tetragonal indium vanadate (InVO4) (space group No. 88) (using the ScVO4 cell parameters) was studied in SCAN+rVV10 (remark: doubtful), where its harmonic mean of the directional hole effective masses equals 1.917 mₑ.
Within MACE-MPA-0 (machine-learned potential), tetragonal La2NiAl4Si2 (space group No. 139) (remark: without LO-TO splitting) is found to have a highest-frequency Γ mode without LO–TO splitting of 331 cm⁻¹.